Formula; System; Method; Remark; log₁₀ of the net reaction rate per surface site (s⁻¹) at 150 °C, side reactions ignored; log₁₀ of the net reaction rate per surface site (s⁻¹) at 250 °C, side reactions ignored; log₁₀ of the net reaction rate per surface site (s⁻¹) at 350 °C, side reactions ignored
SiOCH model surface of methylated a-SiO2 (2.8 Si-CH3/nm², 1.4 OH/nm²); "reaction [C2H3O2]* + Ru(chd)(CO)3 → [C2H3O2]Ru(chd)(CO)2* + CO (Ru(chd)(CO)3 = tricarbonyl(1,3-cyclohexadiene)ruthenium) at a full inhibitor layer of acetic acid (bound by AcOH + OH* → C2H3O2* + H2O; 0.7 per nm²), surface cell area 1.45 nm², p = 10 Pa"; transition-state theory on HSE06-D3(BJ)//r²SCAN+rVV10; "not checked against measurements; an unconfirmed saddle; one patch of a glass that a learned potential made; the slab may have a lower form; with estimated vibrations"; -15.8; -12.9; -10.9